{"formula": "native copper oxide modeled as Cu2O(100) with 5.6 bridging OH nm⁻²", "case": "tricarbonyl(trimethylenemethane)ruthenium adsorbed on a full inhibitor layer of 3-hexyne (bound by hexyne + H* → C6H11*; 2.8 per nm²), 1.43 nm² cell", "xc": "r²SCAN+rVV10", "remark": "not checked against measurements", "energy change on adsorption of the intact molecule (negative if bound) [eV]": -0.53}
{"formula": "amorphous SiO2 with 4.1 OH/nm²", "case": "tetrakis(dimethylamido)hafnium adsorbed on a full inhibitor layer of 1,2,4-triazole (bound by triazole + OH* → C2H2N3* + H2O; 3.4 per nm²), 1.45 nm² cell", "xc": "r²SCAN+rVV10", "remark": "not checked against measurements; one patch of a glass that a learned potential made; the slab has a lower form", "energy change on adsorption of the intact molecule (negative if bound) [eV]": -1.06}
{"formula": "bare Ru(0001)", "case": "(diisopropylamino)silane adsorbed on a full inhibitor layer of butanethiol (bound by BuSH → C4H9S* + ½ H2; 5.7 per nm²), less one molecule per cell,, 1.57 nm² cell", "xc": "optB88-vdW//r²SCAN+rVV10", "remark": "not checked against measurements", "energy change on adsorption of the intact molecule (negative if bound) [eV]": -0.76}
{"formula": "clean (110) surface of tungsten", "case": "(cyclopentadienyl)tris(dimethylamido)hafnium adsorbed on a full inhibitor layer of CF3COOH (bound by CF3COOH → C2OF3* + O* + ½ H2; 3.4 per nm²), less one molecule per cell,, 1.48 nm² cell", "xc": "r²SCAN+rVV10", "remark": "not checked against measurements", "energy change on adsorption of the intact molecule (negative if bound) [eV]": -1.46}
{"formula": "clean (110) surface of molybdenum", "case": "bis(tert-butylimido)bis(dimethylamido)molybdenum adsorbed on a full inhibitor layer of ethanol (bound by EtOH → C2H5O* + ½ H2; 5.9 per nm²), 1.54 nm² cell", "xc": "rev-vdW-DF2//r²SCAN+rVV10", "remark": "not checked against measurements", "energy change on adsorption of the intact molecule (negative if bound) [eV]": -0.65}
{"formula": "Mo native oxide, modeled as a-MoO3 with 4.1 OH/nm²", "case": "bis(acetylacetonato)dioxomolybdenum adsorbed, 1.46 nm² cell", "xc": "optB88-vdW//r²SCAN+rVV10", "remark": "not checked against measurements; one patch of a glass that a learned potential made", "energy change on adsorption of the intact molecule (negative if bound) [eV]": -1.93}
{"formula": "bare Cu(111)", "case": "hexamethyldisilazane adsorbed, 0.88 nm² cell", "xc": "r²SCAN+rVV10", "remark": "crowded by its periodic images", "energy change on adsorption of the intact molecule (negative if bound) [eV]": -0.82}
{"formula": "clean TiSi2(001) with the C54 structure", "case": "tricarbonyl(2,3-dimethylbutadiene)ruthenium adsorbed, 1.57 nm² cell", "xc": "r²SCAN+rVV10", "remark": "not checked against measurements; the slab has a lower form", "energy change on adsorption of the intact molecule (negative if bound) [eV]": -3.18}
{"formula": "amorphous Al2O3 with 7.2 OH per nm²", "case": "benzenethiol adsorbed, 1.11 nm² cell", "xc": "r²SCAN+rVV10", "remark": "not checked against measurements; one patch of a glass that a learned potential made; the slab has a lower form", "energy change on adsorption of the intact molecule (negative if bound) [eV]": -1.07}
{"formula": "amorphous HfO2 with 6.7 OH/nm²", "case": "bis(cyclopentadienyl)dimethylhafnium adsorbed on a full inhibitor layer of acetic acid (bound by AcOH + OH* → C2H3O2* + H2O; 6.7 per nm²), less one molecule per cell,, 1.19 nm² cell", "xc": "r²SCAN+rVV10", "remark": "not checked against measurements; one patch of a glass that a learned potential made", "energy change on adsorption of the intact molecule (negative if bound) [eV]": -0.74}
{"formula": "amorphous Si3N4 with 4.3 NH2 and 4.3 NH per 100 Å² of surface", "case": "HfCl4 adsorbed on a full inhibitor layer of benzoic acid (bound by PhCOOH + NH2* → C7H5O2* + NH3; 4.3 per nm²), 1.16 nm² cell", "xc": "HSE06-D3(BJ)//r²SCAN+rVV10", "remark": "not checked against measurements; one patch of a glass that a learned potential made; the slab has a lower form", "energy change on adsorption of the intact molecule (negative if bound) [eV]": -0.51}
{"formula": "H/Si(100)-(2×1) at one H per dimer atom", "case": "tricarbonyl(trimethylenemethane)ruthenium adsorbed, 1.18 nm² cell", "xc": "r²SCAN+rVV10", "remark": "not checked against measurements", "energy change on adsorption of the intact molecule (negative if bound) [eV]": -0.39}
{"formula": "bare (100) face of TiN", "case": "tetrakis(dimethylamido)hafnium adsorbed on a full inhibitor layer of acetic acid (bound by AcOH → C2H3O2* + ½ H2; 5.6 per nm²), 1.78 nm² cell", "xc": "optB88-vdW//r²SCAN+rVV10", "remark": "not checked against measurements; its electronic state is in doubt", "energy change on adsorption of the intact molecule (negative if bound) [eV]": -0.72}
{"formula": "bare cubic TaN(100), distorted", "case": "Mo(CO)6 adsorbed, 1.54 nm² cell", "xc": "rev-vdW-DF2//r²SCAN+rVV10", "remark": "not checked against measurements; a structure isn't fully relaxed; its electronic state is in doubt; the ideal slab's distortion is peculiar to this cell", "energy change on adsorption of the intact molecule (negative if bound) [eV]": -2.89}
{"formula": "hydroxylated m-ZrO2(-111) surface (4.5 bridging OH/nm²)", "case": "3-hexyne adsorbed, 1.33 nm² cell", "xc": "ωB97M-V//r²SCAN+rVV10", "remark": "not checked against measurements", "energy change on adsorption of the intact molecule (negative if bound) [eV]": -0.86}
{"formula": "Co native oxide surface model: wurtzite CoO(0001), 5.7 OH/nm², all bridging", "case": "bis(ethylcyclopentadienyl)ruthenium adsorbed on a full inhibitor layer of butanethiol (bound by BuSH + OH* → C4H9S* + H2O; 5.7 per nm²), less one molecule per cell,, 1.40 nm² cell", "xc": "optB88-vdW//r²SCAN+rVV10", "remark": "not checked against measurements; this method nearly closes the oxide's gap", "energy change on adsorption of the intact molecule (negative if bound) [eV]": -0.81}
{"formula": "amorphous TiO2 with 4.1 OH per nm²", "case": "tricarbonyl(trimethylenemethane)ruthenium adsorbed on a full inhibitor layer of pyridine (bound by pyridine + H* → C5H6N*; 1.4 per nm²), 1.46 nm² cell", "xc": "optB88-vdW//r²SCAN+rVV10", "remark": "not checked against measurements; one patch of a glass that a learned potential made; the reference layer relaxed to a lower form", "energy change on adsorption of the intact molecule (negative if bound) [eV]": -0.86}